Calculated properties

crystal & space group & theory & mean atomic volume [Å³ per atom] \\
\hline
AlZn$_{2}$Sc$_{3}$ & Cmmm, #65 & r2SCAN & 18.8 \\
Ca3MnO4 & C2/m & r2SCAN+U & 13.0 \\